Simulation summary

With DD-RSH-CAM, we obtain for zirconium(IV) molybdate [P-3m1, trigonal] a calculated VBM–CBM gap of 5.90 eV.
Calculations on ordered In0.5Ga0.5S [P3m1, trigonal] with DFT-r2SCAN yield a calculated VBM–CBM gap of 1.56 eV.
Calculations on SrSiO3 [Pm-3m] (-1% biaxial strain in the (001) plane) with r2SCAN0 yield a calculated VBM–CBM gap of 6.45 eV.
With M06-HF, we obtain for C3N6Sc2 [R-3c, rhombohedral] a calculated VBM–CBM gap of 10.70 eV.